DFT results

Crystal, Space group, Theory, Result
Al3SbSe4, P2_1/m, r²SCAN+rVV10, theoretical density 4.03 g/cc; energy above the convex hull of competing phases 38 meV atom⁻¹; cohesive energy of the solid 3.92 eV per atom
K2SiAs2, Ibam, GGA-PBE, theoretical density 2.79 g/cc; energy above the convex hull of competing phases -94 meV atom⁻¹; cohesive energy of the solid 2.91 eV per atom
Na2LiBe3As3, P3m1, r²SCAN+rVV10, theoretical density 3.22 g/cc; energy above the convex hull of competing phases 18 meV atom⁻¹; cohesive energy of the solid 3.27 eV per atom
NaOsO3, Pnma, r²SCAN, theoretical density 8.03 g/cc; cohesive energy of the solid 4.98 eV per atom